Computed values

Rh5Co (P-3m1) by MACE-MPA-0 (machine-learned potential) → VRH shear modulus G 137.9 GPa, modulus of elasticity (Hill average) 353.3 GPa, elastic stiffness c11 484.5 GPa, elastic stiffness c12 183.1 GPa, elastic stiffness c13 151.5 GPa, elastic stiffness c33 480.3 GPa
Li2V2Se3S (P3m1, #156) by PET-OMAD-S (machine-learned potential) → VRH shear modulus G 52.55 GPa, modulus of elasticity (Hill average) 128.0 GPa, elastic stiffness c11 162.2 GPa, elastic stiffness c12 49.09 GPa, elastic stiffness c13 34.33 GPa, elastic stiffness c33 127.0 GPa
SnZn5Se2Te4 (P3m1, #156) by PET-MAD-S 1.6 (machine-learned potential) → VRH shear modulus G 20.16 GPa, modulus of elasticity (Hill average) 52.33 GPa, elastic stiffness c11 73.72 GPa, elastic stiffness c12 28.53 GPa, elastic stiffness c13 26.20 GPa, elastic stiffness c33 79.09 GPa
Tl2PdF3Br (Amm2, #38) by SevenNet-l3i5 (machine-learned potential) → VRH shear modulus G 5.34 GPa, modulus of elasticity (Hill average) 13.90 GPa, Poisson's ratio (Voigt–Reuss–Hill average) 0.302, speed of sound (longitudinal, polycrystalline) 1.710 km/s, polycrystalline transverse sound velocity 0.910 km/s, Debye characteristic temperature from elastic data 104.9 K
TiSiC2 (R3m) by DFT-PBEsol → VRH shear modulus G 64.35 GPa, modulus of elasticity (Hill average) 173.4 GPa, elastic stiffness c11 348.7 GPa, elastic stiffness c12 112.9 GPa, elastic stiffness c13 101.5 GPa
SnSi4 (I41/amd, #141), lattice fixed to that of GeSi4 by PET-MAD-S 1.6 (machine-learned potential) → VRH shear modulus G 42.22 GPa, modulus of elasticity (Hill average) 112.9 GPa, elastic stiffness c11 179.7 GPa, elastic stiffness c12 72.00 GPa, elastic stiffness c13 95.52 GPa, elastic stiffness c33 155.3 GPa
RbAg2TlSe2 (P-3m1) by PET-OMat-S (machine-learned potential) → VRH shear modulus G 13.39 GPa, modulus of elasticity (Hill average) 34.71 GPa, elastic stiffness c11 65.43 GPa, elastic stiffness c12 32.52 GPa, elastic stiffness c13 16.50 GPa, elastic stiffness c33 27.19 GPa
Li2Ti3TaO8 (P4332, #212) by PET-OMat-S (machine-learned potential) → VRH shear modulus G 50.51 GPa, modulus of elasticity (Hill average) 131.6 GPa, elastic stiffness c11 161.4 GPa, elastic stiffness c12 86.00 GPa, elastic stiffness c44 61.45 GPa, Poisson's ratio (Voigt–Reuss–Hill average) 0.303
Ta3W2Ru (Cmmm, #65) by PET-OMat-S (machine-learned potential) → VRH shear modulus G 101.8 GPa, modulus of elasticity (Hill average) 268.4 GPa, Poisson's ratio (Voigt–Reuss–Hill average) 0.318, speed of sound (longitudinal, polycrystalline) 4.769 km/s, polycrystalline transverse sound velocity 2.465 km/s, Debye characteristic temperature from elastic data 321.4 K
Ti2GaAl3 (R-3m, #166) by DFT-HSE06 → VRH shear modulus G 103.2 GPa, modulus of elasticity (Hill average) 241.7 GPa, elastic stiffness c11 260.2 GPa, elastic stiffness c12 51.87 GPa, elastic stiffness c13 54.68 GPa, elastic stiffness c33 258.0 GPa
TiWPd2Si2 (P21/m) by PET-OMat-S (machine-learned potential) → VRH shear modulus G 62.01 GPa, modulus of elasticity (Hill average) 167.7 GPa, Poisson's ratio (Voigt–Reuss–Hill average) 0.352, speed of sound (longitudinal, polycrystalline) 5.361 km/s, polycrystalline transverse sound velocity 2.562 km/s, Debye characteristic temperature from elastic data 350.4 K
ZrVMo2N4 (P-1) by DFT-PBEsol → VRH shear modulus G 192.2 GPa, modulus of elasticity (Hill average) 482.3 GPa, maximum phonon frequency at Γ (simulation cell) 652.7 1/cm, Poisson's ratio (Voigt–Reuss–Hill average) 0.254, speed of sound (longitudinal, polycrystalline) 8.488 km/s, polycrystalline transverse sound velocity 4.871 km/s
In2Al4As3Sb3 (P3m1, #156) by PET-OMAD-S+D3(BJ) (machine-learned potential) → VRH shear modulus G 26.05 GPa, modulus of elasticity (Hill average) 67.91 GPa, elastic stiffness c11 95.10 GPa, elastic stiffness c12 39.26 GPa, elastic stiffness c13 34.22 GPa, elastic stiffness c33 112.5 GPa
Sr2PdH4 (I4/mmm, #139), lattice fixed to that of Ca2PdH4 by SOGGA11 → VRH shear modulus G 31.69 GPa, modulus of elasticity (Hill average) 81.83 GPa, elastic stiffness c11 108.6 GPa, elastic stiffness c12 44.95 GPa, elastic stiffness c13 46.36 GPa
Sc6TaO12 (R-3, #148) by SevenNet-l3i5 (machine-learned potential) → VRH shear modulus G 53.95 GPa, modulus of elasticity (Hill average) 143.9 GPa, elastic stiffness c11 205.0 GPa, elastic stiffness c12 114.4 GPa, elastic stiffness c13 103.1 GPa, elastic stiffness c33 252.2 GPa
UCuSb (P63/mmc, #194) by MACE-MPA-0 (machine-learned potential) (remark: doubtful: the cell is unstable against strain in DFT) → VRH shear modulus G 26.21 GPa, modulus of elasticity (Hill average) 71.40 GPa, elastic stiffness c11 112.7 GPa, elastic stiffness c12 94.16 GPa, elastic stiffness c13 57.47 GPa, elastic stiffness c33 134.7 GPa
Sc3Hf2TaIr6 (Cmmm, #65) by SevenNet-l3i5 (machine-learned potential) → VRH shear modulus G 31.37 GPa, modulus of elasticity (Hill average) 88.51 GPa, Poisson's ratio (Voigt–Reuss–Hill average) 0.411, speed of sound (longitudinal, polycrystalline) 3.768 km/s, polycrystalline transverse sound velocity 1.466 km/s, Debye characteristic temperature from elastic data 191.2 K
C7H6IN3O4S2 (P1, #1) by rVV10 → VRH shear modulus G 9.55 GPa, modulus of elasticity (Hill average) 24.83 GPa, Poisson's ratio (Voigt–Reuss–Hill average) 0.300
Mn2FeGa (P4/mmm) by MACE-MPA-0 (machine-learned potential) → VRH shear modulus G 55.37 GPa, modulus of elasticity (Hill average) 145.9 GPa, elastic stiffness c11 209.8 GPa, elastic stiffness c12 67.36 GPa, elastic stiffness c13 125.7 GPa, elastic stiffness c33 142.2 GPa
LaY2RhPd2Al3 (Amm2, #38) by MACE-MPA-0 (machine-learned potential) → VRH shear modulus G 32.68 GPa, modulus of elasticity (Hill average) 86.02 GPa, Poisson's ratio (Voigt–Reuss–Hill average) 0.316, speed of sound (longitudinal, polycrystalline) 4.395 km/s, polycrystalline transverse sound velocity 2.280 km/s, Debye characteristic temperature from elastic data 275.6 K
Pt4SiGe3 (Pm) by MACE-MPA-0 (machine-learned potential) → VRH shear modulus G 48.21 GPa, modulus of elasticity (Hill average) 131.1 GPa, Poisson's ratio (Voigt–Reuss–Hill average) 0.359, speed of sound (longitudinal, polycrystalline) 4.107 km/s, polycrystalline transverse sound velocity 1.924 km/s, Debye characteristic temperature from elastic data 254.0 K
CoGaGe (P4/nmm, #129) by MACE-MPA-0 (machine-learned potential) → VRH shear modulus G 59.58 GPa, modulus of elasticity (Hill average) 153.2 GPa, elastic stiffness c11 194.1 GPa, elastic stiffness c12 61.65 GPa, elastic stiffness c13 80.07 GPa, elastic stiffness c33 255.2 GPa
C6H11NS5 (P1, #1) by rVV10 → VRH shear modulus G 5.54 GPa, modulus of elasticity (Hill average) 14.56 GPa, Poisson's ratio (Voigt–Reuss–Hill average) 0.315
MoP2 (Pa-3, #205) by MACE-MPA-0 (machine-learned potential) → VRH shear modulus G 12.36 GPa, modulus of elasticity (Hill average) 35.85 GPa, ΔE (vs. Cmc21 phase) 609.5 meV/atom, Poisson's ratio (Voigt–Reuss–Hill average) 0.451, speed of sound (longitudinal, polycrystalline) 5.335 km/s, polycrystalline transverse sound velocity 1.601 km/s